Compound; Symmetry; Theory; Energy of formation [eV per atom]
HfTa2VC3; R3m; DFT-r2SCAN; -0.70
ZrWTi2; Fm-3m; DFT-r2SCAN; 0.15
BeCu2SiSe4; I-42m; DFT-PBEsol; -0.38
Bi3SbSi2O10; P1; DFT-r2SCAN; -1.97